Simulation summary

Compound & Case & Functional & Remark & Result \\
\hline
the reaction CH2CH* + O* → CH2C* + OH* on Ru(0001) & - & optB88-vdW//rev-vdW-DF2 & not checked against measurements & reaction energy with each species adsorbed separately 0.20 eV \\
polar orthorhombic (Pca21) Hf0.5Zr0.5O2 & (101) film at -1% biaxial strain, one quasi-random Hf16Zr16O64 cell & r²SCAN & not checked against measurements & lattice parameter a 5.264 Å; cell length b 5.000 Å; c-axis lattice parameter 5.075 Å \\
bixbyite indium oxide & Co$_\text{In}$ center, charge +1, spin 1/2, on the In site with 6 O at a mean 2.18 Å, about S6 symmetry, nucleus: In with 6 O at 2.17 to 2.21 Å, 5.07 Å from the atom with the most spin, mean of 6 alike & r2SCAN on HSE06 geometries & the isotropic part lacks core polarization & isotropic part of the ¹¹⁵In hyperfine interaction -0.85 MHz; b(¹¹⁵In) (A∥ = a + 2b) 0.12 MHz \\
Hf$_{0.5}$Zr$_{0.5}$O$_2$ in the tetragonal P42/nmc phase with 6.25% silicon substitution on the cation sublattice & polar-phase (111) in-plane lattice, ε$_∥$ = -3%, this phase in its lowest-energy epitaxial orientation, single quasirandom Hf$_{15}$Zr$_{15}$Si$_2$O$_{64}$ supercell & r2SCAN+rVV10 & the tetragonal cell is distorted, and is tetragonal only on average & mean Z* of Si 3.92 e; mean Z* of Hf 5.20 e; mean Z* of Zr 5.25 e; mean Z* of O -2.57 e \\
a-SiO$_2$ with a surface OH coverage of 4.1 per nm² & reaction O-[C4H12NSi]* + WCl5 → O-WCl4* + [C4H12NSi]Cl at a full inhibitor layer of bis(dimethylamino)dimethylsilane (bound by SiMe2(NMe2)2 + H* → SiC4H12N* + C2H7N; 2.1 per nm²), in-plane cell area 1.45 nm² & optB88-vdW//r2SCAN+rVV10 & not checked against measurements; one patch of a glass that a learned potential made; the slab has a lower form & energy of the transition state with respect to the separated reactants 1.63 eV; transition-state energy relative to the adsorbed state 2.76 eV; reaction energy from the separated reactants to the adsorbed products 0.08 eV; energy of the separated products relative to the separated reactants 0.28 eV \\
antipolar orthorhombic (Pbca) ZrO2 with Mg on 3.12% of the cation sites and compensating vacancies on 1.56% of the O sites & clamped to the polar phase's (001) plane at -2% biaxial strain, in its own lowest orientation, one quasi-random Zr31MgO63 cell & r2SCAN+rVV10 & - & effective coordination of Mg atoms 5.8; mean interatomic distance from Mg to its bonded neighbors 2.131 Å; effective coordination of Zr atoms 6.7; mean interatomic distance from Zr to its bonded neighbors 2.145 Å; effective coordination of O atoms 3.4; mean interatomic distance from O to its bonded neighbors 2.142 Å \\
4H-SiC(0001) slab with every top-layer silicon atom terminated by one OH group & reaction O-H* + MoCl5 → O-MoCl4* + HCl, 0.98 nm² slab cell, gas phase at 10 Pa & transition-state theory on optB88-vdW//r2SCAN+rVV10 & r2SCAN+rVV10 missed its lab check on sticking probabilities; a higher saddle may lie on the way; on the hexagonally stacked one of this polytype's two terraces & common logarithm of the net per-site reaction rate in s⁻¹ at 150 °C, competition from other reactions ignored -3.4; common logarithm of the net per-site reaction rate in s⁻¹ at 250 °C, competition from other reactions ignored -3.2; common logarithm of the net per-site reaction rate in s⁻¹ at 350 °C, competition from other reactions ignored -3.1; common logarithm of the net per-site reaction rate in s⁻¹ at 450 °C, competition from other reactions ignored -2.9 \\
nitrogen-on-oxygen substitutional defect in amorphous indium-gallium-zinc oxide (In:Ga:Zn molar ratio of 2:2:1) & O position with first-shell Ga at 1.86, 1.92 Å and In at 2.17 Å in the undefected host, E$_F$ at the CB minimum, (1/2)N$_2$ and (1/2)O$_2$ as energy references & DD-PBE0 & a learned potential made the glass; not checked against measurements, and a related check on crystals missed; a single hole may be bound too weakly; one site in one model & defect formation energy E^f[X^q] for q = 0 4.62 eV \\
Mo_4 cluster on uncovered β-Si$_3$N$_4$(0001) & most stable structure that is 3D or stands on the surface & r2SCAN+rVV10 & an atom lies within the surface; the surface is metastable, as it has a lower form & minimum intra-cluster Mo-Mo bond length 2.36 Å; closest contact with a surface N atom 2.11 Å; Σq_Bader over the cluster atoms 2.52 e; μ$_{spin}$(cluster), Hirshfeld 0.0 μ_B; metal–support adhesion energy of the whole cluster, with the free cluster held in its adsorbed shape (positive if bound) 13.84 eV \\
dissociative attachment (e + IF → I + F⁻, gas phase) & - & CCSD(T)//ωB97X-D3(BJ) & not checked against measurements & thermochemical reaction threshold ΔE(0 K) -0.64 eV \\
Si on W's site in amorphous W2C & mean over sites & r²SCAN & not checked against measurements; a learned potential made the glass & substitutional energy with respect to bulk silicon and bulk tungsten 0.58 eV \\
Mo(110), with half a layer of O in threefold hollows (2×1) & etch step *Mo + *OH + HCl(g) → *Mo-Cl + H2O(g) (HCl turning OH into H2O; once the site has reacted with 1 HCl), 1.12 nm² cell & RPBE//r2SCAN+rVV10 & not checked against measurements & adsorption energy E$_{ads}$ prior to reaction, with negative values for exothermic adsorption -0.08 eV; net reaction energy including product desorption, relative to the separated reactants -0.34 eV; energy of reaction at the most favorable site found, from isolated reactants to desorbed products -0.63 eV; reaction energy before product desorption, relative to the separated reactants -0.52 eV \\